Calculated properties

| Compound | Symmetry | Case | Functional | Remark | Specific surface energy [J/m²] | experimental value |
|---|---|---|---|---|---|---|
| MgAg(10-10) surface | R-3m, rhombohedral | 3.4 Å film | LDA | - | 1.0 | - |
| PbCd4S5 | C2/m | (010) surface, 7.8 Å film | r²SCAN | - | 0.6 | - |
| indium antimonide-I(110) surface | - | 18.8 Å film | GGA-PBE | - | 0.4 | - |
| Ta2NbCN2(010) surface | Amm2, orthorhombic | 9.2 Å film | r²SCAN | doubtful: it includes the strain energy of another functional's geometry | 3.3 | - |
| ZrTiN2 | P4/mmm | (110) surface, 8.9 Å film | GGA-PBE | - | 1.2 | - |
| face-centered cubic gold(111) surface | - | 7.1 Å film | r²SCAN+D3(BJ) | doubtful: it includes the strain energy of another functional's geometry | 1.3 | Au (fcc, Fm-3m): mean surface energy 1.4 J/m² |
| rock-salt europium monoxide(110) surface | - | 3.5 Å film | MACE-MPA-0 (machine-learned potential) | - | 0.8 | - |
| Ga2AlAsSb2(010) surface | Imm2, orthorhombic | 6.4 Å film | PBE+D3(BJ) | doubtful: it includes the strain energy of another functional's geometry | 0.7 | - |
| LiBeAs | P4/nmm | (100) surface, 5.6 Å film | PET-OMat-S (machine-learned potential) | - | 0.6 | - |
| Li3Zn2SbO6(010) surface | C2/m, monoclinic | 4.6 Å film | SevenNet-l3i5 (machine-learned potential) | - | 0.9 | - |
| B1 yttrium bismuthide(110) surface | - | 8.8 Å film | GGA-PBEsol | - | 1.0 | - |
| Mg2SnS3 | Immm | (010) surface, 13.7 Å film | optB86b-vdW | doubtful: it includes the strain energy of another functional's geometry | 0.4 | - |
| BeGeAs2(11-20) surface | P3m1, trigonal | 9.5 Å film | GGA-PBE | doubtful: it includes the strain energy of another functional's geometry | 0.6 | - |
| orthorhombic Cu2GeSe3 | Imm2 | (100) surface, 6.0 Å film | PBE+D3(BJ) | doubtful: it includes the strain energy of another functional's geometry | 0.6 | - |
| chalcopyrite CuBS2(110) surface | - | 5.3 Å film | GGA-PBE | doubtful: it includes the strain energy of another functional's geometry | 0.2 | - |
| brookite titanium dioxide(010) surface | - | 4.6 Å film | PBEsol+U | doubtful: it includes the strain energy of another functional's geometry | 1.1 | TiO2 (brookite, Pbca): mean surface energy 1 J/m² (calorimetry) |